Computed values

[r2SCAN meta-GGA] PdGaTeO6 (space group C2/c), T = 600 K: lattice thermal conductivity = 5.9 W/(m K), isotopically pure lattice thermal conductivity = 5.9 W/(m K), lattice thermal conductivity in 100 nm grains = 4.4 W/(m K), lattice thermal diffusivity = 1.7 mm²/s, isochoric heat capacity = 3.46 MJ/(m³ K), heat capacity weighted anharmonic linewidth percent of frequency = 2.6
[HSE06 hybrid DFT] Sr4Hf3SnO12 (space group P-1): electronic permittivity = 3.83, refractive index = 1.96, birefringence = 0.008, reflectance below the gap = 0.105, electronic polarisability = 31.4 Å³ per formula unit
[r2SCAN meta-GGA] BaPt4As6 (space group C2/c): highest polar longitudinal frequency = 267 cm-1
[PBEsol+U] Nb3O5 (space group Cc): elastic constant (C46) = -24.6 GPa